crystal, space group, functional, result
Na2CuSbS3, P2_1/c, r2SCAN meta-GGA, mean Na Bader volume 9.7 Å3; mean Cu Bader volume 14.8 Å3; mean Sb Bader volume 24.1 Å3; mean S Bader volume 32.1 Å3
La2Ru2Ge2C, C2/m, r2SCAN meta-GGA, calculated band gap 0.00 eV